Simulation summary

LiPb2NbO5 (lithium lead niobium oxide) (space group No. 99) (wavelength: 1064) was studied in at 1064 nm, r2SCAN carried to HSE06's gap by Miller's rule, where its highest phase-matchable effective SHG coefficient at 1064 nm equals 0.00 pm/V, its phase-matched figure of merit d_eff²/n³ at 1064 nm equals 0.00 pm²/V², its powder d_eff (λ = 1064 nm) equals 2.44 pm/V and its maximum SHG coefficient d for parallel pump and harmonic polarizations at 1064 nm equals 5.93 pm/V.